First-principles data

BaBiAsB2O7 (space group R3, rhombohedral)
functional: GGA-PBEsol
remark: doubtful: the cell and its end members may not have kept one structure
E_mix (ref. BaAs2B2O7 and BaBi2B2O7, both R32): -3.354 meV atom⁻¹